Ti3Au2Al (space group P4/mmm, tetragonal) was studied in DFT (r2SCAN), where its intraband plasma frequency equals 4.58 eV, its rms Fermi velocity ⟨v_F²⟩^(1/2) equals 4.87 ×10⁵ m/s, its ρ0λ product equals 12.5 ×10⁻¹⁶ Ω m², its lowest plasma frequency ωp equals 2.91 eV, its largest principal value of ωp equals 5.22 eV and its resistivity scaling figure of merit ρλ for the best axis equals 9.84 ×10⁻¹⁶ Ω m².
SrNiZn2Ga (space group Imm2, orthorhombic) was studied in DFT (r2SCAN), where its intraband plasma frequency equals 5.00 eV, its rms Fermi velocity ⟨v_F²⟩^(1/2) equals 6.47 ×10⁵ m/s, its ρ0λ product equals 13.1 ×10⁻¹⁶ Ω m², its lowest plasma frequency ωp equals 4.18 eV, its largest principal value of ωp equals 5.45 eV and its resistivity scaling figure of merit ρλ for the best axis equals 11.2 ×10⁻¹⁶ Ω m².
Within r²SCAN+rVV10, AuGeSb (space group C2, monoclinic) is found to have an intraband plasma frequency of 0.67 eV, an rms Fermi velocity ⟨v_F²⟩^(1/2) of 3.81 ×10⁵ m/s, a ρ0λ product of 448 ×10⁻¹⁶ Ω m², a lowest plasma frequency ωp of 0.33 eV, a largest principal value of ωp of 0.83 eV and a resistivity scaling figure of merit ρλ for the best axis of 307 ×10⁻¹⁶ Ω m².
Within r²SCAN+rVV10, Mn4CrTe8 (space group C2/m) is found to have an intraband plasma frequency of 2.75 eV, an rms Fermi velocity ⟨v_F²⟩^(1/2) of 4.64 ×10⁵ m/s, a ρ0λ product of 31.9 ×10⁻¹⁶ Ω m², a lowest plasma frequency ωp of 2.53 eV, a largest principal value of ωp of 2.96 eV and a resistivity scaling figure of merit ρλ for the best axis of 28.2 ×10⁻¹⁶ Ω m².